First-principles data

When NbMo$_8$ in I4/mmm (biaxial ε$_∥$ = +0.5%, (001) plane) is calculated with PBEsol, the electronic density of states near the Fermi level (within about 0.2 eV) is 0.567 states/eV per atom, the strain energy E$_s$ is 1.290 meV per atom and the avg. in-plane stress (+ = tension) is 2.594 GPa. When Sc$_2$Ti$_3$N$_4$ in P-3m1 (biaxial ε$_∥$ = -1%, (0001) plane) is calculated with r2SCAN, the electronic density of states near the Fermi level (within about 0.2 eV) is 0.414 states/eV per atom, the strain energy E$_s$ is 3.902 meV per atom and the avg. in-plane stress (+ = tension) is -5.141 GPa. We ran optB88-vdW on Mo$_5$Ru$_2$ in C2/m and found that its electronic density of states near the Fermi level (within about 0.2 eV) is 0.940 states/eV per atom. When AlB$_4$Sb$_3$As$_2$ in R3m is calculated with SCAN, the electronic density of states near the Fermi level (within about 0.2 eV) is 0.166 states/eV per atom. We ran r2SCAN on Ti6IrPt in Pm-3 and found that its electronic density of states near the Fermi level (within about 0.2 eV) is 1.243 states/eV per atom. We ran PBEsol on U$_2$RhC$_2$ in I4/mmm and found that its electronic density of states near the Fermi level (within about 0.2 eV) is 1.627 states/eV per atom, its spin polarization near the Fermi level is 54.88 % and its highest spin magnetic moment among all atomic sites is 0.634 μB. When S in P4$_2$/mnm (under 4 GPa) is calculated with r2SCAN+D3(BJ) (remark: doubtful), the electronic density of states near the Fermi level (within about 0.2 eV) is 0.525 states/eV per atom and the average Fermi velocity is 5.220 10⁵ m/s. We ran r2SCAN on Y$_3$Os$_2$Au in P4/mmm and found that its electronic density of states near the Fermi level (within about 0.2 eV) is 0.415 states/eV per atom. We ran HSE06 on In3AlN2As2 in Pmm2 (on the lattice of In3AlN2P2) and found that its electronic density of states near the Fermi level (within about 0.2 eV) is 0.085 states/eV per atom. We ran PBEsol on Pd₂Sn₃U in P6/mmm (remark: not the ground state) and found that its electronic density of states near the Fermi level (within about 0.2 eV) is 1.504 states/eV per atom, its spin polarization near the Fermi level is 69.29 % and its highest spin magnetic moment among all atomic sites is 2.673 μB. We ran r2SCAN on W$_3$Mo$_2$ in Fmmm and found that its electronic density of states near the Fermi level (within about 0.2 eV) is 0.468 states/eV per atom. When VRh in Cmmm is calculated with r2SCAN, the electronic density of states near the Fermi level (within about 0.2 eV) is 0.599 states/eV per atom and the average Fermi velocity is 3.099 10⁵ m/s. We ran PBEsol on Ce$_2$N$_2$Cl$_5$ in Cmmm (under 3 GPa) (remark: doubtful) and found that its electronic density of states near the Fermi level (within about 0.2 eV) is 0.893 states/eV per atom. We ran PBEsol on Nb$_6$W in R-3 and found that its electronic density of states near the Fermi level (within about 0.2 eV) is 1.176 states/eV per atom. When Sc4PdNi3 in R-3m (-1% biaxial strain in the (0001) plane) is calculated with PBEsol, the electronic density of states near the Fermi level (within about 0.2 eV) is 0.673 states/eV per atom, the strain energy E$_s$ is 2.009 meV per atom and the avg. in-plane stress (+ = tension) is -2.026 GPa. We ran PBEsol on MnCo2Ni in I-4m2 and found that its electronic density of states near the Fermi level (within about 0.2 eV) is 1.400 states/eV per atom, its average Fermi velocity is 1.903 10⁵ m/s, its spin polarization near the Fermi level is 29.88 %, its highest spin magnetic moment among all atomic sites is 1.811 μB, its magnetocrystalline anisotropy energy (positive for an easy axis) is 0.047 meV per atom and its MAE density (easy axis if positive) is 0.731 MJ/m³. We ran mBEEF on Rh$_3$Tl$_4$ in R-3m and found that its electronic density of states near the Fermi level (within about 0.2 eV) is 0.681 states/eV per atom. When NbMo$_2$CrN$_4$ in P3m1 is calculated with SCAN, the electronic density of states near the Fermi level (within about 0.2 eV) is 0.525 states/eV per atom. We ran BLYP on Au$_6$In$_2$SnSb in P-6m2 and found that its electronic density of states near the Fermi level (within about 0.2 eV) is 0.469 states/eV per atom. We ran r2SCAN+rVV10 on Nb5CN4 in R-3m (at 6 GPa) (remark: doubtful) and found that its electronic density of states near the Fermi level (within about 0.2 eV) is 0.440 states/eV per atom. When TiNi2 in Fd-3m is calculated with r2SCAN, the electronic density of states near the Fermi level (within about 0.2 eV) is 1.192 states/eV per atom. We ran r2SCAN on Co$_7$Ni$_2$Cu in P3m1 (under 12 GPa) and found that its electronic density of states near the Fermi level (within about 0.2 eV) is 0.632 states/eV per atom, its spin polarization near the Fermi level is -60.34 % and its highest spin magnetic moment among all atomic sites is 1.812 μB. When Zr$_5$Al$_2$Si$_3$ in R-3m is calculated with r2SCAN, the electronic density of states near the Fermi level (within about 0.2 eV) is 0.485 states/eV per atom. We ran MN15-L on Mn3Co4Pt in P-4m2 (+4.5% shear strain between [100] and [001]) (remark: doubtful) and found that its electronic density of states near the Fermi level (within about 0.2 eV) is 0.685 states/eV per atom, its spin polarization near the Fermi level is -48.40 % and its highest spin magnetic moment among all atomic sites is 4.074 μB. We ran LDA on MgScBi in P4/nmm and found that its electronic density of states near the Fermi level (within about 0.2 eV) is 0.885 states/eV per atom. We ran optB88-vdW on PdTaF$_6$ in Fm-3m (under 4 GPa) (remark: doubtful: the average over energy may be far from the value at the Fermi level itself, and can even change the other way) and found that its electronic density of states near the Fermi level (within about 0.2 eV) is 0.962 states/eV per atom. We ran PBEsol on Nb5IrGa2 in I4/mmm and found that its electronic density of states near the Fermi level (within about 0.2 eV) is 0.971 states/eV per atom. We ran HSEsol on Au in Fm-3m (biaxial ε$_∥$ = -0.75%, (111) plane) and found that its electronic density of states near the Fermi level (within about 0.2 eV) is 0.232 states/eV per atom and its average Fermi velocity is 16.52 10⁵ m/s. When Sc$_4$CoCu$_2$Ga in R-3m (biaxial ε$_∥$ = -2.4%, (10-10) plane) is calculated with SG4, the electronic density of states near the Fermi level (within about 0.2 eV) is 0.634 states/eV per atom. When CuSn in P6/mmm is calculated with PBEsol (remark: doubtful), the electronic density of states near the Fermi level (within about 0.2 eV) is 0.395 states/eV per atom. When AuMnO$_2$ in R-3m is calculated with BLYP, the electronic density of states near the Fermi level (within about 0.2 eV) is 0.410 states/eV per atom, the average Fermi velocity is 2.149 10⁵ m/s, the spin polarization near the Fermi level is 99.33 % and the highest spin magnetic moment among all atomic sites is 3.772 μB. We ran r2SCAN on Pd$_3$Sn in Fm-3m (at the lattice parameters of Cu$_3$Sn) and found that its electronic density of states near the Fermi level (within about 0.2 eV) is 0.344 states/eV per atom and its average Fermi velocity is 9.896 10⁵ m/s.